Simulation summary

| Compound | Space group | Case | Method | Remark | Vacuum work function [eV] | expt. |
|---|---|---|---|---|---|---|
| TiN(331) surface | Fm-3m, No. 225 | unreconstructed step, vicinal (111) with Ti-terminated terraces, second-lowest-energy edge in PBEsol at midway chemical potentials, least-coordinated atom Ti (2 neighbours), 0.33 N atoms per period missing compared with bulk and terraces | r2SCAN+rVV10 on rescaled PBEsol geometries | not checked against measurements; run without spin, though a magnetic state lies lower | 3.85 | TiN (Fm-3m): work function = 4.7 eV |